Computed values

Compound; Symmetry; Theory; Magnetization M [μ_B/atom]
Cr2BeO4; Pnma, orthorhombic; r2SCAN+U; 0.0
Cu6LuO8; Fm-3m, cubic; r2SCAN; 0.1